With G0W0 from r2SCAN, we obtain for Ag2SiP2 (I-42d) a G₀W₀ conduction-band complexity factor of 2.4, a smallest principal electron effective mass (G₀W₀) of 0.14 m0, a G₀W₀ conduction-band effective mass in the heavy-mass direction of 0.85 m0, an assured n-type complexity factor calculated with G0W0 of 2.4 and an assured G0W0 electron DOS effective mass of 0.36 m0.
With G0W0 from r2SCAN, we obtain for Ta2ThO7 (C2/m, monoclinic) a G₀W₀ conduction-band complexity factor of 3.7, a smallest principal electron effective mass (G₀W₀) of 0.35 m0, an assured n-type complexity factor calculated with G0W0 of 3.1 and an assured G0W0 electron DOS effective mass of 1.77 m0.